First-principles data

Crystal  Symmetry  Method  Remark  Formation energy [eV per atom]
Lu3N3O4Si2  No. 119  DFT (LDA)  doubtful: it includes the strain energy of another functional's geometry  -2.61
GeSn3V4  No. 38  rev-vdW-DF2  doubtful: it includes the strain energy of another functional's geometry  0.39
Cu6SiZn  No. 187  r²SCAN+rVV10  doubtful: it includes the strain energy of another functional's geometry  -0.08
CaF6FeIn  No. 149  DFT-r2SCAN  -  -2.92
W4Mo2C3Si3  P3m1  DFT-r2SCAN  -  -0.08
Al3NiTa2  No. 166  rVV10  -  -0.48
Al7NAs6  R3m  SOGGA  doubtful: it includes the strain energy of another functional's geometry  -0.31
Be3S5Zn2  No. 160  r²SCAN+rVV10  -  -1.14
CGe2Si4Sn  No. 8  DFT-HSE06  -  0.44
BiSb3SeTe5  R3m  PET-OMAD-S (machine-learned potential)  doubtful: it includes the strain energy of another functional's geometry  -0.18
SSeSn2Te2  No. 156  DFT-HSE06  doubtful: it includes the strain energy of another functional's geometry  -0.13
Cu2MgPt  No. 123  DFT (LDA)  -  -0.38